DFT results

Task: estimate the LDA result for neutral Li(i) in GeSi5N8 (I-4, tetragonal) (28-atom host supercell).
Answer: calculated widest gap in the density of states around E_F 2.855 eV and calculated electronic gap between occupied and empty levels 0.000 eV

Q: What does HSE06 give for O3-KCrS2?
A: The calculated widest gap in the density of states around E_F is 2.356 eV, the calculated electronic gap between occupied and empty levels is 2.356 eV and the largest local spin magnetic moment μ_spin is 3.158 Bohr magnetons.
Measurements on it find an ordered moment of 3.04 μB (for Cr, powder neutron diffraction).